DFT results

- orthorhombic FeMnB₂ (space group No. 31): PET-OMat-S (machine-learned potential) formation energy -0.45 eV per atom